bond scission of adsorbed SiF3 that gives SiF2* and F* on tungsten (110) by optB88-vdW//rev-vdW-DF2 (remark: not checked against measurements) => energy change of the surface reaction, each species adsorbed on its own 0.31 eV
non-crystalline SiO2 with 4.1 surface OH groups per square nanometer, reaction O-[C6H15Si]* + Hf(NMe2)4 → O-Hf(NMe2)3* + [C6H15Si]NMe2 (Hf(NMe2)4 = tetrakis(dimethylamido)hafnium) at a full inhibitor layer of butyl(dimethylamino)dimethylsilane (bound by SiMe2(nBu)(NMe2) + H* → SiC6H15* + C2H7N; 2.1 per nm²), 1.45 nm² cell by rev-vdW-DF2//r²SCAN+rVV10 (remark: not checked against measurements; one patch of a glass that a learned potential made; the separated products may be too high; the slab has a lower form) => overall reaction energy, separated reactants to separated products 0.36 eV
otherwise H-covered 4H-SiC(0001) with bilayer steps, reaction F* + H* → HF(g) (recombinative desorption) at two neighbouring atoms of a step's edge (C-F and C-H), 2.62 nm² cell by RPBE//r²SCAN+rVV10 (remark: not checked against measurements; other bonds change too; the surface rearranged as it relaxed) => ΔE to the non-interacting products (reaction energy) 2.24 eV
bare TiN(100) slab, reaction [C6H6N]* + MoOF4 → F* + [C6H6N]MoOF3* at a full inhibitor layer of aniline (bound by aniline → C6H6N* + ½ H2; 4.5 per nm²), 1.78 nm² cell by r²SCAN+rVV10 (remark: not checked against measurements; other bonds change too) => overall reaction energy, separated reactants to separated products 0.25 eV
the reaction HI* + O* → OH* + I* on Rh(111) by optB88-vdW//rev-vdW-DF2 (remark: not checked against measurements) => energy change of the surface reaction, each species adsorbed on its own -1.67 eV
reaction Ni(CH2CHCH2)(Cp)* + H* → Ni(CH2CHCH2)* + CpH* on Si-terminated NiSi2(111) by optB88-vdW//rev-vdW-DF2 (remark: this method puts whole depositions too far uphill) => energy change of the surface reaction, each species adsorbed on its own -1.51 eV
surface reaction MoCl2* + H* → MoCl* + HCl* on the Si-terminated (112) surface of tetragonal MoSi2 by r²SCAN+rVV10//rev-vdW-DF2 (remark: this method puts whole depositions too far uphill) => energy change of the surface reaction, each species adsorbed on its own 1.81 eV
the reaction BHOCH(CH2N(CH3)2)(CH3)* → BOCH(CH2N(CH3)2)(CH3)* + H* on Ni(111) by optB88-vdW//rev-vdW-DF2 (remark: not checked against measurements) => energy change of the surface reaction, each species adsorbed on its own -0.39 eV
CH2CHCH(ads) → CH2CHC(ads) + H(ads) on CoSi(100) with mixed Co/Si termination by rev-vdW-DF2 (remark: not checked against measurements) => energy change of the surface reaction, each species adsorbed on its own 0.43 eV
transfer of one hydrogen atom from a ligand of adsorbed Mo(acac)3 onto the Mo(110) surface to leave adsorbed Mo(CH3C(O)CC(CH3)O)(acac)2, acac: acetylacetonate by RPBE//rev-vdW-DF2 (remark: this method puts whole depositions too far uphill) => energy change of the surface reaction, each species adsorbed on its own 0.04 eV
bare (0001) face of ruthenium, reaction MoCl5 → MoCl4* + Cl* at a full inhibitor layer of butylphosphonic acid (bound by BuPO3H2 → PC4H10O3* + ½ H2; 5.7 per nm²), less one molecule per cell,, 1.57 nm² cell by r²SCAN+rVV10 (remark: not checked against measurements; includes a rearrangement of the surface; other bonds change too; the inhibitors move aside, over an unknown barrier; the reference layer relaxed to a lower form) => ΔE, separated reactants → adsorbed products -3.17 eV
bond scission of adsorbed CH3N that gives CH2N* and H* on iridium (111) by optB88-vdW//rev-vdW-DF2 (remark: not checked against measurements) => energy change of the surface reaction, each species adsorbed on its own 0.24 eV